Computed values

Within HSE06 ΔSCF, an added O atom (bonded to 2 Si at 1.59 to 1.73 Å with an angle of 134°; 1.1 Å into the amorphous SiO2 from the Si0.75Ge0.25/SiO2 interface at the channel's upper face) at a Si dangling bond (backed by one Ge, one O and one Si) with added O (charge -1; 0.3 Å into the amorphous SiO2 from the Si0.75Ge0.25/SiO2 interface at the channel's upper face) in a stack of HfO2/SiO2 on strained Si0.75Ge0.25(001) lattice-matched in plane to Si (remark: atoms' shifts narrowly missed their lab check; one small model of the interface; the alloy is an ordered stand-in) is found to have an EB(O 1s) − mean EB(O 1s, interior of defect-free a-SiO2 on the upper channel face) of -2.03 eV.

Within r²SCAN ΔSCF, a random atom in amorphous multicomponent oxide with In, Ga and Zn cations in a mole ratio of 1:3:2 (without defects) (remark: not checked against measurements; a learned potential made the glass) is found to have a mean O 1s binding energy of 64 sites minus that of all O atoms in the defect-free film of 0.00 eV, an O 1s chemical shift with respect to the average O 1s binding energy in the defect-free film, lowest of 64 sites of -0.83 eV, an O 1s core-level shift (CLS) from the mean O 1s BE of the defect-free film, maximum across 64 sites of 0.94 eV, a 1σ width of the O 1s core-level shift (CLS) distribution for 64 sites of 0.39 eV, a relative O 1s binding energy (O mean in the defect-free film set to zero), mean across the 17 sites with 2 Ga + 1 Zn coordination of 0.18 eV and a mean O 1s core-level binding-energy shift over the 7 sites bonded to 3 Ga (relative to the O mean in the defect-free film) of 0.43 eV.

Within HSE06 ΔSCF, an O atom (bonded to 2 Si at 1.62 to 1.65 Å with an angle of 168°; 4.4 Å from the defect's centre; 0.5 Å into the amorphous Si4O5N2 from the interface) at an O vacancy with added H (charge 0; spin moment 1 μB; 0.3 Å into the amorphous Si4O5N2 from the interface) in a stack of Si4O5N2 on (001)-oriented Si (remark: atoms' shifts narrowly missed their lab check; one small model of the interface; the mean of any spin-split line) is found to have a ΔBE(O 1s) vs. the interior mean of defect-free amorphous Si4O5N2 of -0.80 eV.

Within HSE06 ΔSCF on r²SCAN geometries, the sodium-hydrogen pair (Na(Cu)–H(i)) in copper oxide Cu2O (space group Pn-3m) (charge +1, atom: O with 1 H at 0.98 Å, 3 Cu at 1.90 to 1.96 Å and 1 Na at 2.32 Å, 1.0 Å from the defect) (remark: such values missed their lab check) is found to have a ΔEB(O 1s) relative to the perfect crystal of 2.58 eV.

Within HSE06 ΔSCF on r²SCAN geometries, an O atom (neighbours In at 2.08 Å (which has 5 O), In at 2.13 Å (5 O), In at 2.15 Å (6 O), In at 2.46 Å (6 O); 3.92 Å from the defect) at interstitial H (charge -1; as H on metal; nearest metals In at 2.1 Å, In at 2.2 Å, In at 2.4 Å, In at 2.5 Å and In at 3.2 Å) in In2O3 in the amorphous state (remark: not checked against measurements; a learned potential made the glass; usually not the lowest form at this charge; includes a lasting rearrangement of the glass; without the cell's charged background, about 0.2 eV higher per unit of positive charge) is found to have an O 1s core-level binding energy shift relative to the O average in the defect-free film of -0.22 eV.

An O atom (neighbours Ga at 1.84 Å (which has 4 O), Zn at 1.87 Å (3 O), Zn at 1.91 Å (4 O); 3.33 Å from the defect) at an O vacancy (charge 0; the missing O was bonded to 2 In and 1 Zn; nearest metals In at 1.9 Å, Zn at 2.3 Å, Zn at 2.6 Å, In at 2.7 Å and Zn at 3.2 Å) in amorphous multicomponent oxide with In, Ga and Zn cations in a mole ratio of 2:1:2 was studied in LAK ΔSCF on r²SCAN geometries (remark: not checked against measurements; a learned potential made the glass; it may ionize in a larger cell), where its O 1s core-level binding energy shift relative to the O average in the defect-free film equals -0.32 eV.

Within HSE06 ΔSCF on r²SCAN geometries, an O atom (neighbours Zn at 1.92 Å (which has 4 O), Zn at 1.95 Å (3 O), Zn at 2.04 Å (4 O), Zn at 2.08 Å (4 O); 3.32 Å from the defect) at an O vacancy (charge 0; the missing O was bonded to 1 In and 3 Zn; nearest metals Zn at 1.7 Å, In at 1.8 Å, Zn at 2.1 Å, Zn at 2.2 Å and Zn at 3.2 Å) in amorphous InZnO_x (In/Zn = 1/5) (remark: not checked against measurements; a learned potential made the glass; includes a lasting rearrangement of the glass) is found to have an O 1s core-level binding energy shift relative to the O average in the defect-free film of 0.58 eV.

Within PBEsol ΔSCF on r²SCAN geometries, the tungsten-vacancy pair (W(Hf)–V(O)) in hafnium zirconium oxide HfZrO4 (space group Pc) (polar orthorhombic phase, Hf and Zr in alternate (001) planes, charge -2, on the O site with 2 Zr at 2.04 to 2.16 Å and 1 Hf at 2.13 Å, atom: O with 1 W at 2.04 Å, 1 Zr at 2.10 Å and 1 Hf at 2.13 Å, 2.0 Å from the defect) (remark: such values missed their lab check) is found to have an O 1s binding energy shift with respect to the corresponding site in the pristine bulk of -0.30 eV and an O 1s binding energy minus its site-averaged value in the defect-free lattice of -0.53 eV.